* rhombohedral MgSnSTe (R3m), (11-20) face, 18.3 Å film: r²SCAN (remark: doubtful: it includes the strain energy of another functional's geometry) surface energy per unit area 0.29 J/m^2
* tetragonal rubidium calcium hydride (Rb2CaH4) (I4/mmm), (0 0 1) face, 21.9 Å film: GGA-PBEsol surface energy per unit area 0.14 J/m^2
* tetragonal tin titanium oxide (SnTiO4) (I41md), (1 1 0) face, 4.7 Å film: rVV10 (remark: doubtful: it includes the strain energy of another functional's geometry) surface energy per unit area 1.13 J/m^2
* tetragonal intermetallic TiTaRu2 (P4/mmm), (1 1 0) face, 8.7 Å film: GGA-PBEsol surface energy per unit area 2.55 J/m^2